{"formula": "amorphous multicomponent oxide with In, Ga and Zn cations in a mole ratio of 1:3:2", "case": "H atom (of a hydroxyl; nearest O at 1.017 and 1.61 Å; its O has Ga at 1.96 Å (which has 4 O), Zn at 1.99 Å (4 O), Zn at 2.14 Å (4 O)) at interstitial H (charge -1; as a hydroxyl; nearest metals Ga at 2.4 Å, Zn at 2.5 Å, Zn at 2.5 Å, Zn at 2.7 Å and Ga at 2.7 Å)", "xc": "HSE06 on r²SCAN geometries", "remark": "such values missed their lab check, which had only other elements; a learned potential made the glass; metals trap two of the electrons, and in HSE06 such forms are almost never as stable as charge +1; includes a lasting rearrangement of the glass", "C_Q (e²qQ/h) of ²H [MHz]": 0.155, "EFG tensor asymmetry": 0.04}
{"formula": "Si4O5N2 on Si(001)", "case": "Si dangling bond (backed by three Si, a centre of the Pb family) with added Cl near the interface, 0.9 Å into the Si from interface 1", "xc": "hybrid DFT (HSE06)", "remark": "one site in one model", "integrated spin density in charge state 0 [Bohr magnetons]": 0.00, "length of the shortest bond formed by the Cl atom, with Si, charge state 0 [Å]": 2.098, "IAO atomic charge of Cl for the defect in charge state 0 [e]": -0.25}
{"formula": "pristine (-111) facet of monoclinic-phase HfO2", "case": "ordered monolayer of the phosphonic acid C11H23O3P (R-PO(OH)2 → RPO3H* + H*, R = undec-10-enyl, H* on a surface anion), packing density 4.58 molecules/nm², 2 per supercell", "xc": "BEEF-vdW on rev-vdW-DF2 geometries", "remark": "not checked against measurements; a proton has passed between the heads, so the equation gives their average form", "average reaction energy per adsorbate (uncoated surface and gas as reference, negative = favourable) [eV]": -2.51}
{"formula": "second transition state in the aqueous oxidation of the Si-Si bond of SiH(OH)-SiH2 in the ring SiH(OH)(SiH2)3 (a cluster model of amorphous silicon) by HO2⁻", "case": "3 further explicit waters, etchant at 1 mol/L, multistep oxidation; at this point: Si-O forms, Si-Si breaks, O-O breaks and H transfer", "xc": "B3LYP-D4/C-PCM", "d(Si–Si) for the bond to the leaving group [Å]": 2.546, "imaginary frequency (absolute value) [cm^-1]": 301}
{"formula": "an O vacancy in a stack of monoclinic HfO2(001) between TaN(001) electrodes", "case": "4.6 Å from the electrode's outer plane at interface 2, in the monoclinic HfO2, at a site bonded to 3 Hf, 7.5×10¹³ per cm²", "xc": "hybrid DFT (HSE06)", "remark": "one site in one model", "charge state at the electrode Fermi level [e]": 0.00, "minimum Hf-Hf distance across the vacant site [Å]": 3.55}
{"formula": "a free-standing (101) film of 5 cation layers cut from tetragonal (P42/nmc) ZrO2", "case": "indexed on a 3.6 × 3.6 × 5.2 Å cell, with 3 HCl taken up on each face per 45 Å² cell", "xc": "one-shot HSE06 on r²SCAN+rVV10 orbitals and geometries", "remark": "not checked against measurements; sensitive to the arrangement of H", "Δ(E_vac − E_VBM) relative to the bare film (bulk VBM, mean of the two faces) [eV]": 0.88}
{"formula": "CH3C(CH3)CH3 adsorbate on the mixed molybdenum/nitrogen termination of beta-Mo2N(001)", "xc": "optB88-vdW//rev-vdW-DF2", "remark": "the same calculation in rev-vdW-DF2 missed its lab check", "formation energy referenced to gas-phase CH4 and H2 [eV]": 1.70}
{"formula": "gas-phase reaction InH2(vinyl) → InH2 + vinyl", "xc": "a collision-limit estimate on CCSD(T)//PBE0-D3(BJ)", "remark": "not checked against measurements", "log10 of an upper bound on the high-pressure rate constant in s⁻¹ at 200 °C": -15.5, "log10 of an upper bound on the high-pressure rate constant in s⁻¹ at 300 °C": -9.7, "log10 of an upper bound on the high-pressure rate constant in s⁻¹ at 400 °C": -5.6}
{"formula": "CoSi", "sg": "P2_13", "case": "unsupported 0.88-nm-thick nanosheet with (100) faces, made, 16-atomic-layer slab, Co/Si termination on both sides, each cut 0.87 Å above the adjacent Co/Si layer", "xc": "PBEsol on rescaled r²SCAN geometries", "remark": "functionals differ widely on its moments", "N(EF) [states/(eV atom)]": 0.841}
{"formula": "MoO2Cl2(ads) → MoO2Cl(ads) + Cl(ads) on Mo(110) at a Si precoverage of 10.7 nm⁻²", "case": "A = 1.12 nm²", "xc": "harmonic transition-state theory on RPBE//rev-vdW-DF2", "remark": "an adsorbed state may be short-lived; may be too fast, as any rise to the separated fragments isn't counted", "log10 of the rate constant of the forward reaction in s⁻¹ at 200 °C": 10.5, "log10 of the rate constant of the forward reaction in s⁻¹ at 300 °C": 10.9, "log10 of the rate constant of the forward reaction in s⁻¹ at 400 °C": 11.2}
{"formula": "C", "sg": "Fd-3m", "case": "chlorine on a lattice site, charge -2, spin 1/2, about Cs symmetry, nucleus: C with 4 C at 1.54 to 1.56 Å, 2.55 Å from the atom with the most spin, mean of 2 alike", "xc": "hybrid DFT (HSE06)", "isotropic HFCC for ¹³C [MHz]": 12.1, "dipolar part of the ¹³C hyperfine interaction, (A∥ − A_iso)/2 [MHz]": 1.06, "site spin magnetisation (Voronoi-cell integration) [electrons]": 0.009, "PAW-sphere s spin population of the atom [electrons]": 0.002, "atomic p spin population ρp (PAW sphere) [electrons]": 0.005}
{"formula": "GaF3(01-12) at its fivefold site", "case": "reaction Ga(HCOO)2* + F* → Ga vacancy + GaF(HCOO)2(g) at a top Ga atom (originally bonded to 5 F), 2.01 nm² cell", "xc": "RPBE//r²SCAN+rVV10", "remark": "not checked against measurements; a state may be metastable", "energy cost of releasing the etch product from the surface into the gas phase [eV]": 2.03}
{"formula": "isolated slab with 6 metal-atom layers built from bulk P42/nmc Hf0.5Zr0.5O2 in the (001) orientation", "case": "2 HCl adsorbed on each side of the slab per 26 Å² cell, Hf and Zr on alternating planes, indexed to a 3.6 × 3.6 × 5.2 Å bulk cell", "xc": "one-shot HSE06 on r²SCAN+rVV10 orbitals and geometries", "remark": "not checked against measurements; sensitive to the arrangement of H", "Δ(E_vac − E_VBM) relative to the bare film (bulk VBM, mean of the two faces) [eV]": 1.00}
{"formula": "nitrogen incorporated in place of oxygen in an amorphous In-Zn-O network (In-to-Zn ratio of 1 to 2)", "case": "averaged across sites", "xc": "hybrid DFT (HSE06)", "remark": "a learned potential made the glass; not checked against measurements, and a related check on crystals missed; a single hole may be bound too weakly", "effective electron correlation energy (U) [eV]": -0.23}
{"formula": "TiN", "sg": "Fm-3m", "case": "copper-for-titanium substitution", "xc": "DFT (r2SCAN)", "remark": "not checked against measurements", "E_sol(Cu), μ_Cu = E_bulk(Cu), μ_Ti = E_bulk(Ti) [eV]": 4.60}
{"formula": "InGaZnO4 in a low-density amorphous state at 5.24 g/cm³", "case": "In atom (neighbours O at 2.09, 2.10, 2.15, 2.18 and 2.22 Å; nearest metal Zn at 3.21 Å; 3.49 Å from the defect) at an O vacancy holding one H (charge 0; as H on metal; the missing O was bonded to 2 In and 1 Zn; nearest metals In at 1.8 Å, In at 1.9 Å, Zn at 2.2 Å, Zn at 2.5 Å and In at 3.5 Å)", "xc": "HSE06 on r²SCAN geometries", "remark": "not checked against measurements; a learned potential made the glass; this method's Ga and In couplings were 30 to 70% too small in two measured radicals; the isotropic part lacks core polarization; this form is never the stable one in HSE06", "isotropic hyperfine interaction with the indium-115 nucleus [MHz]": 53.3, "smallest-magnitude eigenvalue of the In-115 hyperfine matrix [MHz]": 52.4, "¹¹⁵In hyperfine coupling tensor principal component (intermediate in magnitude) [MHz]": 53.0, "¹¹⁵In hyperfine interaction along the principal axis of strongest coupling [MHz]": 54.6}
{"formula": "gadolinium–titanium co-doped tetragonal HfO2 (P42/nmc), on 12.5% and 6.25% of cation sites respectively, with 3.12% of O sites vacant as compensation", "case": "zero pressure, one Hf26Gd4Ti2O62 SQS", "xc": "DFT-PBEsol", "remark": "not checked against measurements; the tetragonal cell is distorted, and is tetragonal only on average; nearer to cubic than to tetragonal", "shortest pseudocubic lattice parameter [Å]": 5.101, "intermediate axis length of the pseudocubic unit cell [Å]": 5.110, "largest pseudocubic lattice parameter [Å]": 5.126}
{"formula": "gas-phase fragmentation of the AsFCl2⁻ anion to AsCl2⁻ and atomic fluorine", "xc": "ωB97M-V//ωB97X-D3(BJ)", "remark": "not checked against measurements; a ground state's spin is unsure", "fragmentation energy at 0 K [eV]": 4.36}
{"formula": "α-quartz SiO2", "sg": "P3221", "case": "C on Si's site next to F on O's site, charge 0, spin 1/2, about C1 symmetry, nucleus: O with 1 C at 1.34 Å and 1 Si at 1.60 Å, 1.34 Å from the atom with the most spin", "xc": "hybrid DFT (HSE06)", "smallest-magnitude principal value of the ¹⁷O hyperfine tensor [MHz]": -25.1, "¹⁷O A-tensor eigenvalue of intermediate magnitude [MHz]": -26.0, "largest-magnitude principal value of the ¹⁷O hyperfine tensor [MHz]": -72.1, "A_iso^core(¹⁷O) [MHz]": 10.8}
{"formula": "(111)-oriented bixbyite In2O3 hydroxylated to 3.4 bridging OH per nm² and then covered with 3.4 adsorbed HF per nm²", "case": "cell area 1.78 nm²", "xc": "r²SCAN+rVV10", "remark": "a rebuilt layer, which a real surface needn't reach", "⟨q_Bader⟩ before modification, surface O sites taking up 1 added H [e]": -1.25, "mean QTAIM (Bader) atomic charge of surface O in the modified surface, 1 added H attached [e]": -1.26, "dbb(O–In), mean over intact back bonds, before modification, surface O bonded to 1 added H [Å]": 2.167, "⟨d(O–In)⟩ of the intact back bonds after modification for surface O bonded to 1 of the added H atoms [Å]": 2.214}
{"formula": "Hf0.5Zr0.5O2 (Pca2₁) doped with Sn at 12.5% of the cation sublattice", "case": "cell relaxed to zero stress, single Hf14Zr14Sn4O64 SQS, all units switched together via the tetragonal structure", "xc": "DFT (r2SCAN)", "remark": "not checked against measurements; the tetragonal structure is no minimum here, so the path may pass by others", "ferroelectric switching energy barrier [meV per formula unit]": 56.8, "energy of the polarization-reversed state with respect to the starting state, for a fixed dopant arrangement [meV per formula unit]": 1.9, "spontaneous polarisation along c, taken as half the switched charge [μC/cm²]": 46.4}
{"formula": "NiSi", "sg": "Pnma", "case": "off-center substitutional B at the Ni site", "xc": "RPBE + defect scattering theory", "remark": "not checked against measurements", "average residual resistivity per at.% over crystal directions, dilute limit [μΩ cm per at.%]": 30.6}
{"formula": "an isolated pair of neutral Li and Cs atoms", "case": "lowest electronic state found, positive if the Cs end is positive", "xc": "scalar-relativistic r²SCAN", "dipole moment at a separation of 0.8 Å [D]": 1.13, "dipole moment at a separation of 0.9 Å [D]": 2.06, "dipole moment at a separation of 1 Å [D]": 2.70, "dipole moment at a separation of 1.1 Å [D]": 3.23, "dipole moment at a separation of 1.2 Å [D]": 3.74, "dipole moment at a separation of 1.3 Å [D]": 4.18}
{"formula": "4H-SiC", "sg": "P6_3mc", "case": "calcium-for-silicon substitution, 1×10²⁰ defects per cm³ on Si k sites of the 4H polytype, +1 charge state, 3 unpaired electrons each, excluding scattering by free carriers, orientationally averaged", "xc": "PBEsol (partly with r²SCAN force constants) + T-matrix and Boltzmann transport", "remark": "the same calculation in r2SCAN missed its lab check on dopants that give free carriers; the defect's scattering is probably a little low; leaves out scattering by the defect's spin or reorientation; from a small supercell, whose images affect the defect strongly", "lattice thermal conductivity at 300 K with defect scattering from force-constant changes only [W/m-K]": 153}